{"compound": "H3O⁺-assisted cleavage of the Si–N bond of Si(OH)3-N(SiH3)2 (a Si3N4 model cluster) by HF in water", "system": "3 extra explicit H2O, [preassociated etchant] = 1 M, associative mechanism", "method": "DLPNO-CCSD(T)/CBS//B3LYP-D4 plus ωB97M-V/SMD solvation", "remark": "this method missed its lab check; the change with temperature is unreliable; ωB97M-V's Si-N barriers are far below those from measured etch rates", "log10(k_Eyring/s⁻¹) per bond at 80 °C with 1 mol/L pre-associated etchant": 2.5}
{"compound": "aqueous cleavage of the Si-O bond of Si(CH3)3-OSi(OH)3 (a cluster model of a silylated oxide or low-k film) by water (helped by HF)", "system": "adduct-free direct pathway, 1 M etchant, 3 added explicit waters", "method": "ωB97M-V/C-PCM//B3LYP-D4", "remark": "this method missed its lab check; the change with temperature is unreliable", "log10 of the reaction rate per bond in 1/s from the Eyring equation at 80 °C with 1 M etchant": -6.3}
{"compound": "aqueous Si-O scission with F⁻ as the etching species (Si(OSiH3)F2-OSiH3 cluster for SiO2)", "system": "3 additional explicit water molecules, 1 M etchant, associative mechanism", "method": "PBE0-D3(BJ)/SMD//B3LYP-D4", "remark": "this method missed its lab check; the change with temperature is unreliable", "log10 of the reaction rate per bond in 1/s from the Eyring equation at 80 °C with 1 M etchant": 2.9}
{"compound": "Si-O bond cleavage in SiF3-OB(OH)2 (a borosilicate glass cluster model) by F⁻ in aqueous solution", "system": "3 additional explicit water molecules, 1 M etchant, associative mechanism", "method": "r²SCAN-D4/SMD//B3LYP-D4", "remark": "this method missed its lab check; the change with temperature is unreliable", "log10 of the reaction rate per bond in 1/s from the Eyring equation at 80 °C with 1 M etchant": 8.7}
{"compound": "the aqueous oxidation of the Ge-H bond of GeH(SiH3)(OH)-H (a cluster model of SiGe) by peracetic acid", "system": "3 further explicit waters, etchant at 1 mol/L, one-step oxidation", "method": "LC-ωPBE-D3(BJ)/SMD//B3LYP-D4", "remark": "this method missed its lab check; the change with temperature is unreliable; B3LYP-D4 and ωB97M-V disagree, so the saddle may be misplaced; ωB97M-V's barriers for Ge and SiGe are far above those from measured etch rates", "log10 of the reaction rate per bond in 1/s from the Eyring equation at 80 °C with 1 M etchant": -9.8}
{"compound": "aqueous Si-O scission with F⁻ as the etching species (Si(OH)F2-OSi(OH)3 cluster for SiO2)", "system": "3 additional explicit water molecules, 1 M etchant, associative mechanism", "method": "PBE0-D3(BJ)/SMD//B3LYP-D4", "remark": "this method missed its lab check; the change with temperature is unreliable", "log10 of the reaction rate per bond in 1/s from the Eyring equation at 80 °C with 1 M etchant": 2.0}
{"compound": "aqueous oxidation of the Ge-Ge bond of Ge(GeH3)(SiH3)(OH)-GeH3 (a cluster model of SiGe) by HO2⁻", "system": "etchant conc. 1 M, single-step oxidation, 3 added explicit H₂O", "method": "ωB97M-V/C-PCM//B3LYP-D4", "remark": "this method missed its lab check; the change with temperature is unreliable; ωB97M-V's barriers for Ge and SiGe are far above those from measured etch rates", "log10 of the reaction rate per bond in 1/s from the Eyring equation at 80 °C with 1 M etchant": 1.0}
{"compound": "the aqueous cleavage of the Si-O bond of Si(OSiH3)2(OH)-OSiH3 (a cluster model of SiO2) by HF2⁻", "system": "3 further explicit waters, etchant at 1 mol/L, associative path", "method": "PBE0-D3(BJ)/SMD//B3LYP-D4", "remark": "this method missed its lab check; the change with temperature is unreliable", "log10 of the reaction rate per bond in 1/s from the Eyring equation at 80 °C with 1 M etchant": 3.3}
{"compound": "the aqueous cleavage of the Al-O bond of AlF2(H2O)-OAl(OH)2(H2O) (a cluster model of Al2O3) by HCl", "system": "3 further explicit waters, etchant at 1 mol/L, its parts already together, a path on which the metal first binds the new group", "method": "PBE0-D3(BJ)/SMD//B3LYP-D4", "remark": "this method missed its lab check; the change with temperature is unreliable; the metal has fewer neighbors than in many solids, so may react far more easily than its film; the metal may hold too few waters; ωB97M-V's barriers on metals are below measured ones; forms with a further bridge, which can be much lower, were left out", "log10(k_Eyring/s⁻¹) per bond at 80 °C with 1 mol/L pre-associated etchant": 5.3}
{"compound": "aqueous cleavage of the B-N bond of B(NH2)(OH)-NHB(NH2)2 (a cluster model of boron nitride) by HF with H3O⁺", "system": "3 extra explicit H2O, [preassociated etchant] = 1 M, associative mechanism", "method": "LC-ωPBE-D3(BJ)/SMD//B3LYP-D4", "remark": "this method missed its lab check; the change with temperature is unreliable; probably overstates the barrier, as another protonated group would leave first; rough, as its top isn't a saddle", "log10(k_Eyring/s⁻¹) per bond at 80 °C with 1 mol/L pre-associated etchant": 1.7}
{"compound": "scission of the Si-N bond of Si(NHSiH3)2F-NHSiH3 (a Si3N4 model cluster) by HF2⁻ in aqueous solution", "system": "3 additional explicit water molecules, 1 M etchant, associative mechanism", "method": "LC-ωPBE-D3(BJ)/SMD//B3LYP-D4", "remark": "this method missed its lab check; the change with temperature is unreliable; ωB97M-V's Si-N barriers are far below those from measured etch rates", "log10 of the reaction rate per bond in 1/s from the Eyring equation at 80 °C with 1 M etchant": 4.3}
{"compound": "Ge–N bond cleavage in Ge(OH)3-NHGe(OH)3 (a cluster model of an oxidized germanium nitride surface) by HCl in aqueous solution", "system": "3 extra explicit H2O, [preassociated etchant] = 1 M, associative mechanism", "method": "r²SCAN-D4/SMD//B3LYP-D4", "remark": "this method missed its lab check; the change with temperature is unreliable", "log10(k_Eyring/s⁻¹) per bond at 80 °C with 1 mol/L pre-associated etchant": 8.4}
{"compound": "aqueous cleavage of the B-O bond of [B(OH)F2-OSiH3]⁻ (a cluster model of borosilicate glass) by acid hydrolysis with H3O⁺", "system": "3 additional explicit water molecules, 1 M etchant, dissociative pathway", "method": "ωB97M-V/C-PCM//B3LYP-D4", "remark": "this method missed its lab check; the change with temperature is unreliable; rough, as its top isn't a saddle", "log10 of the reaction rate per bond in 1/s from the Eyring equation at 80 °C with 1 M etchant": 6.2, "log10 of the reaction rate per bond in 1/s from the Eyring equation at 160 °C with 1 M etchant": 5.8}
{"compound": "H2SO4-facilitated water attack on cluster-modeled SiO2 (Si(OSiH3)(OH)2-OSiH3) with Si-O bond rupture in an aqueous medium", "system": "3 extra explicit H2O, [preassociated etchant] = 1 M, associative mechanism", "method": "ωB97M-V/C-PCM//B3LYP-D4", "remark": "this method missed its lab check; the change with temperature is unreliable", "log10(k_Eyring/s⁻¹) per bond at 80 °C with 1 mol/L pre-associated etchant": 0.5, "log10(k_Eyring/s⁻¹) per bond at 160 °C with 1 mol/L pre-associated etchant": 0.8}
{"compound": "aqueous cleavage of the Si-O bond of SiF2-O in the ring SiF2O(SiH2O)4 (a cluster model of SiO2) by HF with H3O⁺", "system": "3 extra explicit H2O, [preassociated etchant] = 1 M, associative mechanism", "method": "LC-ωPBE-D3(BJ)/SMD//B3LYP-D4", "remark": "this method missed its lab check; the change with temperature is unreliable", "log10(k_Eyring/s⁻¹) per bond at 80 °C with 1 mol/L pre-associated etchant": 2.7}
{"compound": "aqueous Si-O scission with H3PO4 as the etching species (Si(OSiH3)(OH)2-OH cluster for SiO2)", "system": "3 additional explicit water molecules, 1 M etchant, associative mechanism", "method": "LC-ωPBE-D3(BJ)/SMD//B3LYP-D4", "remark": "this method missed its lab check; the change with temperature is unreliable", "log10 of the reaction rate per bond in 1/s from the Eyring equation at 80 °C with 1 M etchant": 3.1, "log10 of the reaction rate per bond in 1/s from the Eyring equation at 160 °C with 1 M etchant": 2.9}
{"compound": "aqueous In-As scission with HF as the etching species (In(OH)2(H2O)-AsH2 cluster for InAs)", "system": "with 3 extra explicit water molecules and 1 M etchant, route where the new group first attaches to the metal", "method": "LC-ωPBE-D3(BJ)/SMD//B3LYP-D4", "remark": "this method missed its lab check; the change with temperature is unreliable; the metal has fewer neighbors than in many solids, so may react far more easily than its film; the metal may hold too few waters; ωB97M-V's barriers on metals are below measured ones", "log10 of the reaction rate per bond in 1/s from the Eyring equation at 80 °C with 1 M etchant": 0.9}
{"compound": "GeH(GeH3)F-GeH3 + H2O2 reaction in water (Ge–Ge bond oxidation, Ge cluster model)", "system": "1 M etchant, +3 explicit H2O, multi-step oxidation", "method": "ωB97M-V/C-PCM//B3LYP-D4", "remark": "this method missed its lab check; the change with temperature is unreliable; ωB97M-V's barriers for Ge and SiGe are far above those from measured etch rates", "log10 of the reaction rate per bond in 1/s from the Eyring equation at 80 °C with 1 M etchant": -8.7}
{"compound": "aqueous cleavage of the B-N bond of B(OH)2-NHB(NH2)2 (a cluster model of boron nitride) by H3PO4", "system": "3 additional explicit water molecules, 1 M etchant, associative mechanism", "method": "LC-ωPBE-D3(BJ)/SMD//B3LYP-D4", "remark": "this method missed its lab check; the change with temperature is unreliable", "log10 of the reaction rate per bond in 1/s from the Eyring equation at 80 °C with 1 M etchant": 5.2, "log10 of the reaction rate per bond in 1/s from the Eyring equation at 160 °C with 1 M etchant": 4.5}
{"compound": "the aqueous oxidation of the Si-H bond of SiH(SiH3)2-H (a cluster model of silicon) by ClO⁻", "system": "3 further explicit waters, etchant at 1 mol/L, multistep oxidation", "method": "r²SCAN-D4/SMD//B3LYP-D4", "remark": "this method missed its lab check; the change with temperature is unreliable", "log10 of the reaction rate per bond in 1/s from the Eyring equation at 80 °C with 1 M etchant": 3.8}
{"compound": "aqueous Si–N bond hydrolysis in the silicon nitride model cluster Si(NHSiH3)2(OH)-NHSiH3 with assistance from H2PO4⁻", "system": "3 additional explicit water molecules, 1 M etchant, associative mechanism", "method": "ωB97M-V/C-PCM//B3LYP-D4", "remark": "this method missed its lab check; the change with temperature is unreliable; ωB97M-V's Si-N barriers are far below those from measured etch rates", "log10 of the reaction rate per bond in 1/s from the Eyring equation at 80 °C with 1 M etchant": -0.9, "log10 of the reaction rate per bond in 1/s from the Eyring equation at 160 °C with 1 M etchant": -0.2}
{"compound": "aqueous Ga-As scission with H3PO4 as the etching species (Ga(OH)2(H2O)-AsH2 cluster for GaAs)", "system": "no further explicit waters, etchant at 1 mol/L, a path on which the metal first binds the new group", "method": "LC-ωPBE-D3(BJ)/SMD//B3LYP-D4", "remark": "this method missed its lab check; the change with temperature is unreliable; the metal has fewer neighbors than in many solids, so may react far more easily than its film; the metal may hold too few waters; ωB97M-V's barriers on metals are below measured ones", "log10 of the reaction rate per bond in 1/s from the Eyring equation at 80 °C with 1 M etchant": 4.3, "log10 of the reaction rate per bond in 1/s from the Eyring equation at 160 °C with 1 M etchant": 5.9}
{"compound": "aqueous cleavage of the Si-C bond of Si(OH)3-C2H5 (a cluster model of a low-k film, as made or after a plasma) by HF", "system": "3 additional explicit water molecules, 1 M etchant, associative mechanism", "method": "r²SCAN-D4/SMD//B3LYP-D4", "remark": "this method missed its lab check; the change with temperature is unreliable", "log10 of the reaction rate per bond in 1/s from the Eyring equation at 80 °C with 1 M etchant": -10.4}
{"compound": "cleavage of the Al-O bond in Al(OH)2(H2O)-OSi(OH)3 (a model cluster for Al silicate) by aqueous HBr", "system": "with 3 extra waters treated explicitly, 1 mol L⁻¹ preassembled etchant, metal first coordinates the incoming group", "method": "PBE0-D3(BJ)/SMD//B3LYP-D4", "remark": "this method missed its lab check; the change with temperature is unreliable; the metal has fewer neighbors than in many solids, so may react far more easily than its film; the metal may hold too few waters; ωB97M-V's barriers on metals are below measured ones; forms with a further bridge, which can be much lower, were left out", "log10(k_Eyring/s⁻¹) per bond at 80 °C with 1 mol/L pre-associated etchant": 4.1}
{"compound": "cleavage of the Si–O bond by aqueous H2F3⁻ in the Si(OSiH3)F2-OSiH3 cluster model of SiO2", "system": "3 additional explicit water molecules, 1 M etchant, associative mechanism", "method": "LC-ωPBE-D3(BJ)/SMD//B3LYP-D4", "remark": "this method missed its lab check; the change with temperature is unreliable", "log10 of the reaction rate per bond in 1/s from the Eyring equation at 80 °C with 1 M etchant": 5.2}
{"compound": "Ti–N bond cleavage in Ti(OH)3-NHTi(OH)3 (a cluster model of an oxidized titanium nitride surface) by HCl in aqueous solution", "system": "with 3 extra waters treated explicitly, 1 mol L⁻¹ preassembled etchant, metal first coordinates the incoming group", "method": "ωB97M-V/C-PCM//B3LYP-D4", "remark": "this method missed its lab check; the change with temperature is unreliable; the metal has fewer neighbors than in many solids, so may react far more easily than its film; the metal may hold too few waters; ωB97M-V's barriers on metals are below measured ones; forms with a further bridge, which can be much lower, were left out", "log10(k_Eyring/s⁻¹) per bond at 80 °C with 1 mol/L pre-associated etchant": 12.9}
{"compound": "the aqueous cleavage of the Si-O bond of SiF3-OSi(CH3)3 (a cluster model of a silylated oxide or low-k film) by H3PO4", "system": "3 further explicit waters, etchant at 1 mol/L, associative path", "method": "LC-ωPBE-D3(BJ)/SMD//B3LYP-D4", "remark": "this method missed its lab check; the change with temperature is unreliable", "log10 of the reaction rate per bond in 1/s from the Eyring equation at 80 °C with 1 M etchant": 3.2, "log10 of the reaction rate per bond in 1/s from the Eyring equation at 160 °C with 1 M etchant": 2.8}
{"compound": "cleavage of the Zr–O bond by aqueous HF2⁻ in the Zr(OH)2F-OZr(OH)3 cluster model of ZrO2", "system": "with 3 extra explicit water molecules and 1 M etchant, route where the new group first attaches to the metal", "method": "LC-ωPBE-D3(BJ)/SMD//B3LYP-D4", "remark": "this method missed its lab check; the change with temperature is unreliable; the metal has fewer neighbors than in many solids, so may react far more easily than its film; the metal may hold too few waters; ωB97M-V's barriers on metals are below measured ones; forms with a further bridge, which can be much lower, were left out", "log10 of the reaction rate per bond in 1/s from the Eyring equation at 80 °C with 1 M etchant": 4.0}
{"compound": "the aqueous cleavage of the In-O bond of In(OH)2(H2O)-OSn(OH)3 (a cluster model of an oxide of In, Ga, Zn or Sn, such as IGZO or ITO) by HCl", "system": "3 further explicit waters, etchant at 1 mol/L, its parts already together, a path on which the metal first binds the new group", "method": "LC-ωPBE-D3(BJ)/SMD//B3LYP-D4", "remark": "this method missed its lab check; the change with temperature is unreliable; the metal has fewer neighbors than in many solids, so may react far more easily than its film; the metal may hold too few waters; ωB97M-V's barriers on metals are below measured ones; forms with a further bridge, which can be much lower, were left out", "log10(k_Eyring/s⁻¹) per bond at 80 °C with 1 mol/L pre-associated etchant": 5.7}
{"compound": "the aqueous cleavage of the Si-Si bond of SiH(OH)-SiH2 in the ring SiH(OH)(SiH2)4 (a cluster model of amorphous silicon) by HF", "system": "3 further explicit waters, etchant at 1 mol/L, associative path", "method": "ωB97M-V/C-PCM//B3LYP-D4", "remark": "this method missed its lab check; the change with temperature is unreliable", "log10 of the reaction rate per bond in 1/s from the Eyring equation at 80 °C with 1 M etchant": -0.2}
{"compound": "cleavage of the Si–Ge bond by aqueous OH⁻ in the SiH(SiH3)2-GeH3 cluster model of SiGe", "system": "3 additional explicit water molecules, 1 M etchant, associative mechanism", "method": "ωB97M-V/C-PCM//B3LYP-D4", "remark": "this method missed its lab check; the change with temperature is unreliable; ωB97M-V's barriers for Ge and SiGe are far above those from measured etch rates", "log10 of the reaction rate per bond in 1/s from the Eyring equation at 80 °C with 1 M etchant": 3.9}
{"compound": "Al silicate Al-O scission by H2O2(aq) (cluster model Al(OH)2(H2O)-OSi(OH)3, no O-O scission)", "system": "with 3 extra explicit water molecules and 1 M etchant, route where the new group first attaches to the metal", "method": "r²SCAN-D4/SMD//B3LYP-D4", "remark": "this method missed its lab check; the change with temperature is unreliable; the metal has fewer neighbors than in many solids, so may react far more easily than its film; the metal may hold too few waters; ωB97M-V's barriers on metals are below measured ones; forms with a further bridge, which can be much lower, were left out", "log10 of the reaction rate per bond in 1/s from the Eyring equation at 80 °C with 1 M etchant": 4.0}